Crystal, Space group, System, Functional, Remark, Result
AlN, -, "Mn substitutional on Al (MnAl), charge 0, spin 2, about C3v symmetry, nucleus: Al with 4 N at 1.89 to 1.90 Å, 4.35 Å from the atom with the most spin, mean of 3 alike", PBEsol on HSE06 geometries, the isotropic part lacks core polarization, isotropic hyperfine parameter a for ²⁷Al 0.04 MHz; ²⁷Al anisotropic hyperfine constant b (A∥ = a + 2b) 0.24 MHz
amorphous In-Ga oxide (In:Ga = 1:5), -, "O atom (bonded to 1 In and 2 Ga; 3.94 Å from the defect) at interstitial H (charge +1; as a hydroxyl; nearest metals Ga at 2.4 Å, Ga at 2.5 Å, Ga at 2.6 Å, Ga at 3.0 Å and Ga at 3.4 Å)", r2SCAN, such values missed their lab check; a learned potential made the glass, ¹⁷O NMR quadrupolar coupling parameter C_Q 6.47 MHz; η_Q 0.36
gaseous Pt(SiHCl2)(CH3)(cod), -, "cod: 1,5-cyclooctadiene", ωB97X-D3(BJ), -, net dipole moment 6.90 D
interstitial Si near the interface of Si4O5N2 on Si(001), -, "4.4 Å into the amorphous Si4O5N2 from interface 1, bonded to 1 N + 1 O at charge +2, bonded to 1 H + 1 N + 1 O + 1 Si at charge 0, Fermi level at the VBM of Si, against Si", HSE06, one site in one model; not checked against measurements, "formation energy, charge state +2 3.49 eV; formation energy, charge state +1 3.04 eV"
a shorted capacitor of polar (Pca21) Hf0.5Zr0.5O2 (111) between Pt(111) electrodes, -, "6 cation planes thick, ordered alloy, fcc Pt strained to fit the film, abrupt single-domain model, polarization counted from cubic fluorite, polarized from bottom to top, with one O vacancy just under cation plane 6 from the bottom (by its place in the cubic fluorite), on a site that is threefold in the bulk, one per 45 Å², neutral cell", PBEsol on r²SCAN+rVV10 geometries, "not checked against measurements; an electrode reconstructed; the vacancy moved to another sort of site, and these values are for that one", "VFE (uncorrected, relative to O2 at 0 K) 2.60 eV"
monoclinic β-Ga2O3 (C2/m) with 4.17% of the Ga atoms replaced by Re (1.6×10²¹ cm⁻³), -, "neutral impurity under periodic boundary conditions, site surrounded by 6 O, site-symmetry group m (C_s), cell held at the undoped r2SCAN lattice, without spin-orbit coupling", TASK on r²SCAN geometries, "not checked against measurements; dopant states pin the Fermi level, so the carrier count is an estimate", theoretical mean energy of the majority-spin Re d level in the gap above the valence band edge 3.00 eV; theoretical onset of the majority-spin Re d-derived gap states above the VBM 2.78 eV; theoretical maximum energy of the majority-spin Re d-derived gap states above the VBM 3.22 eV; filling of the majority-spin Re d level in the gap 100 %; Re-projected weight of the spin-majority Re d gap state 79 %
β-Ga2O3, C2/m, "Li on Ga's site next to S on O's site, charge +2, at a 6-fold site of Ga and a 4-fold site of O, C1 but nearly Cs symmetry, local vibrational mode: the highest of 2", HSE06 at r²SCAN's lattice, "its lab check passed, but had no case like this", harmonic frequency 934 cm⁻¹
protonolysis reaction SiCl4(g) + HBr(g) → SiBrCl3(g) + HCl(g), -, -, ωB97X-D3(BJ), -, "reaction entropy ΔS_r (298 K, 1 bar) 11.1 J/(mol K); ZPE correction to ΔH_rxn 0.4 kJ mol⁻¹"